At the r2SCAN, from the elastic constants level, CdZn3S4 in P-43m, no. 215 shows a polycrystalline longitudinal sound velocity of 5.08 km s⁻¹, a shear-wave speed in the polycrystal of 2.59 km s⁻¹ and a Debye characteristic temperature from elastic data of 310 K.
Measurements on CaO (Fm-3m) find a longitudinal speed of sound of 8.094 km/s (300 K, isotropic average from elastic moduli), a transverse speed of sound of 4.932 km/s (rock salt, 298 K, Hill average of single-crystal constants, ultrasonic pulse) and a Debye temperature of 671 K (300 K, from elastic constants). According to r2SCAN, from the elastic constants, CaO has a polycrystalline longitudinal sound velocity of 8.19 km s⁻¹, a shear-wave speed in the polycrystal of 4.93 km s⁻¹ and a Debye characteristic temperature from elastic data of 677 K.
When ZnSnP2 (I-42d) is measured, the Debye temperature is 352 K (chalcopyrite). According to r2SCAN, from the elastic constants, chalcopyrite ZnSnP2 has a polycrystalline longitudinal sound velocity of 5.35 km s⁻¹, a shear-wave speed in the polycrystal of 3.10 km s⁻¹ and a Debye characteristic temperature from elastic data of 359 K.
According to r2SCAN, from the elastic constants, TlMoO2(PO4) in Fddd, no. 70 has a polycrystalline longitudinal sound velocity of 3.78 km s⁻¹, a shear-wave speed in the polycrystal of 2.04 km s⁻¹ and a Debye characteristic temperature from elastic data of 271 K.